{"formula": "[Cd(C2H7NO)(H2O)4]²⁺(aq)", "case": "octahedral, singlet, ligand bound by 1 alcohol OH and 1 amine N, protonated at coordinated alcohol O; ligand, in any protonation state: ethanolamine", "xc": "ωB97M-V/SMD//B3LYP-D4 with no outer waters", "Wiberg bond order from Cd to the ligand's amine N": 0.20, "Wiberg bond order from Cd to the ligand's alcohol OH": 0.08, "lowest Wiberg bond order from Cd to water": 0.09, "highest Wiberg bond order from Cd to water": 0.11}